Computed values

At the r2SCAN+rVV10 level, a surface O atom (bonded to Hf, and to Ga of the adsorbate; accepting an H bond from O; level with the adsorbate-free surface's top heavy atom) beside the adsorbed product of the step O-H* + Ga(NMe2)3 → O-Ga(NMe2)2* + HNMe2 on OH-terminated m-HfO2(-111) (terminal OH: 2.3 nm⁻², bridging OH: 2.3 nm⁻²) (adsorption density 0.76 nm⁻²) (remark: the product may have lower forms) shows a bonded O–Hf distance of 2.01 angstrom, a bond length between surface O and adsorbate Ga of 1.82 angstrom and a d(H···A) of the H-bond accepted from O of 1.89 angstrom.